- dissociation of gaseous TeF$_4$⁺ into TeF$_3$ and F⁺: ωB97M-V//ωB97X-D3(BJ) (remark: not checked against measurements) ΔE$_{diss}$(0 K) 9.56 eV
- gas-phase dissociation BF(OH2)⁻ (in loosely held pieces) → B(OH2)⁻ (as loosely held pieces) + F: ωB97M-V//ωB97X-D3(BJ) (remark: not checked against measurements) ΔE$_{diss}$(0 K) 4.22 eV
- the gas-phase dissociation Rh(SiH3)(CO)4⁻ → Rh(CO)4 + SiH3⁻: ωB97M-V//ωB97X-D3(BJ) (remark: not checked against measurements) ΔE$_{diss}$(0 K) 2.14 eV
- reaction SiOCl⁺(g) → SiCl⁺(g) + O(g): ωB97M-V//ωB97X-D3(BJ) (remark: not checked against measurements) ΔE$_{diss}$(0 K) 3.40 eV
- RuHF2⁺ → RuF2⁺ + H (gas phase): ωB97M-V//ωB97X-D3(BJ) (remark: not checked against measurements) ΔE$_{diss}$(0 K) 2.03 eV
- gas-phase dissociation PhCN⁺ → Ph + CN⁺, parent molecule: benzonitrile: ωB97M-V//ωB97X-D3(BJ) (remark: not checked against measurements) ΔE$_{diss}$(0 K) 10.31 eV
- gas-phase dissociation PH(SiH3)⁺ (rearranged) → P(SiH3)⁺ (rearranged) + H: ωB97M-V//ωB97X-D3(BJ) (remark: not checked against measurements) ΔE$_{diss}$(0 K) 3.53 eV
- removal of one neutral oxygen atom from gaseous SnOI$_2$⁻ to leave SnI$_2$⁻: ωB97M-V//ωB97X-D3(BJ) (remark: not checked against measurements) ΔE$_{diss}$(0 K) 3.55 eV
- the gas-phase dissociation MoCl3(OEt)⁻ → MoCl3⁻ + OEt: ωB97M-V//ωB97X-D3(BJ) (remark: not checked against measurements; a structure keeps a stray imaginary mode) ΔE$_{diss}$(0 K) 3.17 eV
- gas-phase dissociation GeMe2(iPr)⁺ → GeMe(iPr) + CH3⁺: ωB97M-V//ωB97X-D3(BJ) (remark: not checked against measurements) ΔE$_{diss}$(0 K) 5.66 eV
- reaction TaH$_2$Cl$_3$⁺(g, rearranged) → TaH$_2$Cl$_2$(g) + Cl⁺(g): ωB97M-V//ωB97X-D3(BJ) (remark: not checked against measurements) ΔE$_{diss}$(0 K) 8.61 eV
- the gas-phase dissociation HfCl2(OiPr)⁺ → HfCl2⁺ + OiPr: ωB97M-V//ωB97X-D3(BJ) (remark: not checked against measurements) ΔE$_{diss}$(0 K) 5.89 eV